Q: What does derived from HSE06, and from the study of self-trapping (r²SCAN, with the carrier's self-interaction removed) give for Ca2GeO4 (Pnma)?
A: The calculated band gap E_g less the depth of the STH state is 3.42 eV.

Q: What does derived from HSE06, and from the study of self-trapping (r²SCAN, with the carrier's self-interaction removed) give for NaInGeO4 (Pnma)?
A: The calculated band gap E_g less the depth of the STH state is 2.25 eV.

Task: estimate the derived from HSE06, and from the study of self-trapping (r²SCAN+rVV10, with the carrier's self-interaction removed) result for Sr2Ca3V3O13 (P1).
Answer: calculated band gap E_g less the depth of the STH state 1.56 eV

Task: estimate the derived from HSE06, and from the study of self-trapping (r²SCAN, with the carrier's self-interaction removed) result for Rb2CeO3 (C2/m).
Answer: calculated band gap E_g less the depth of the STH state 2.19 eV

Task: estimate the derived from HSE06, and from the study of self-trapping (r²SCAN+rVV10, with the carrier's self-interaction removed) result for K2SnCl4·H2O (Pnma).
Answer: calculated band gap E_g less the depth of the STH state 2.15 eV

Q: What does derived from HSE06, and from the study of self-trapping (r²SCAN, with the carrier's self-interaction removed) give for rubidium tellurate (Rb2TeO4) (C2/m)?
A: The calculated band gap E_g less the depth of the STH state is 2.04 eV.

Task: estimate the derived from HSE06, and from the study of self-trapping (r²SCAN, with the carrier's self-interaction removed) result for NaCaSbO4 (P4122).
Answer: calculated band gap E_g less the depth of the STH state 2.22 eV

Q: What does derived from HSE06, and from the study of self-trapping (r²SCAN+rVV10, with the carrier's self-interaction removed) give for K2CaSnCl6 (P2_1/c)?
A: The calculated band gap E_g less the depth of the STH state is 2.37 eV.

Q: What does derived from HSE06, and from the study of self-trapping (r²SCAN+rVV10, with the carrier's self-interaction removed) give for Cs2InAlF6 (Fm-3m)?
A: The calculated band gap E_g less the depth of the STH state is 1.65 eV.

Q: What does derived from HSE06, and from the study of self-trapping (r²SCAN+rVV10, with the carrier's self-interaction removed) give for Cs6Ta5NbBrF35 (P1)?
A: The calculated band gap E_g less the depth of the STH state is 1.21 eV.

Task: estimate the derived from HSE06, and from the study of self-trapping (r²SCAN+rVV10, with the carrier's self-interaction removed) result for (NH4)2Cd(NH3)2(C2O4)Cl2 (P-1).
Answer: calculated band gap E_g less the depth of the STH state 1.39 eV

Task: estimate the derived from HSE06, and from the study of self-trapping (r²SCAN, with the carrier's self-interaction removed) result for Na3Ge5SbO14 (P321).
Answer: calculated band gap E_g less the depth of the STH state 1.28 eV

Q: What does derived from HSE06, and from the study of self-trapping (r²SCAN+rVV10, with the carrier's self-interaction removed) give for Na2MgCl4 (Pbam)?
A: The calculated band gap E_g less the depth of the STH state is 3.71 eV.

Task: estimate the derived from HSE06, and from the study of self-trapping (r²SCAN+rVV10, with the carrier's self-interaction removed) result for AlCl2 (Pnna).
Answer: calculated band gap E_g less the depth of the STH state 1.05 eV

Q: What does derived from HSE06, and from the study of self-trapping (r²SCAN+rVV10, with the carrier's self-interaction removed) give for Al8O7Cl8 (P-1)?
A: The calculated band gap E_g less the depth of the STH state is 1.47 eV.

Q: What does derived from HSE06, and from the study of self-trapping (r²SCAN, with the carrier's self-interaction removed) give for Li5Ag3Be4F16·4H2O (P1)?
A: The calculated band gap E_g less the depth of the STH state is 0.68 eV.